AgSnCl3 (R3c) by r²SCAN+rVV10 → energy above the convex hull of competing phases 37 meV atom⁻¹
LaMgIn (P-62m) by DFT (r2SCAN) → energy above the convex hull of competing phases -48 meV atom⁻¹, electronic density of states at the Fermi level N(E_F) 0.14 per eV per atom
Ba2BiBrCl6 (Immm) by r²SCAN+rVV10 → energy above the convex hull of competing phases 109 meV atom⁻¹
MoP (I41md) by DFT (r2SCAN) → energy above the convex hull of competing phases 46 meV atom⁻¹, electronic density of states at the Fermi level N(E_F) 0.59 per eV per atom
SnWO4 (P21/c) by DFT (r2SCAN) → energy above the convex hull of competing phases 26 meV atom⁻¹
Ba3CdNb2O9 (P-3m1) by DFT (r2SCAN) → energy above the convex hull of competing phases -40 meV atom⁻¹
Zr(SO4)2 (P-3m1) by DFT (r2SCAN) → energy above the convex hull of competing phases 8 meV atom⁻¹
SrPd3Be2 (P6/mmm) by DFT (r2SCAN) → energy above the convex hull of competing phases -18 meV atom⁻¹
CaSnO3 (Imma) by DFT (r2SCAN) → energy above the convex hull of competing phases 30 meV atom⁻¹
NaDyTi2O6 (R3) by DFT (r2SCAN) → energy above the convex hull of competing phases 50 meV atom⁻¹
Hg3Ge3Si5O17 (P1) by DFT (r2SCAN) → energy above the convex hull of competing phases 43 meV atom⁻¹
Tc3B4C (P-6m2) by DFT (r2SCAN) → energy above the convex hull of competing phases 25 meV atom⁻¹, electronic density of states at the Fermi level N(E_F) 0.23 per eV per atom
Sr2VO4(OH) (P21/c) by DFT (r2SCAN) → energy above the convex hull of competing phases 18 meV atom⁻¹
TlY2GaS4 (R-3m) by hybrid DFT (HSE06) → energy above the convex hull of competing phases 76 meV atom⁻¹
LiAlSn (P6_3mc) by DFT (r2SCAN) → energy above the convex hull of competing phases 11 meV atom⁻¹, electronic density of states at the Fermi level N(E_F) 0.02 per eV per atom
AgCuO2 (C2/m) by DFT (r2SCAN) → energy above the convex hull of competing phases 28 meV atom⁻¹, electronic density of states at the Fermi level N(E_F) 0.15 per eV per atom
Ag2AlIO6 (R3) by DFT (r2SCAN) → energy above the convex hull of competing phases 20 meV atom⁻¹
Hf3Zr3TcSb2 (P-62m) by DFT (r2SCAN) → energy above the convex hull of competing phases 21 meV atom⁻¹, electronic density of states at the Fermi level N(E_F) 0.86 per eV per atom
NiSiP4 (P2/m) by DFT (r2SCAN) → energy above the convex hull of competing phases 48 meV atom⁻¹, electronic density of states at the Fermi level N(E_F) 0.24 per eV per atom
SnBrF3 (Cmc21) by rev-vdW-DF2 → energy above the convex hull of competing phases 40 meV atom⁻¹
Na2CuNbS4 (P-42m) by DFT (r2SCAN) → energy above the convex hull of competing phases 39 meV atom⁻¹
LiPS2 (Cc) by DFT (r2SCAN) → energy above the convex hull of competing phases 98 meV atom⁻¹
LiGeBO4 (P6_3) by r²SCAN+rVV10 → energy above the convex hull of competing phases 105 meV atom⁻¹
Mg3Si6P8 (P4332) by r²SCAN+rVV10 → energy above the convex hull of competing phases 9 meV atom⁻¹